a P vacancy near the interface of Al2O3 on In-terminated InP(001) (4.9 Å into the InP from interface 2, the lower cation-terminated (001) face of InP against Al2O3, at a site bonded to 4 In) was studied in hybrid DFT (HSE06) (remark: one site in one model; this method missed its lab check), where its +3/+1 trap level above the InP valence band edge equals 0.30 eV, its trap depth below the InP conduction band edge, +3/+1 transition equals 1.02 eV, its Fermi level above the amorphous Al2O3 VBM at which charge states +3 and +1 have equal formation energy equals 1.57 eV, its CTL (+3/+1) depth below the a-Al2O3 CBM equals 3.87 eV, its +1/-1 trap level above the InP valence band edge equals 1.05 eV and its trap depth below the InP conduction band edge, +1/-1 transition equals 0.27 eV.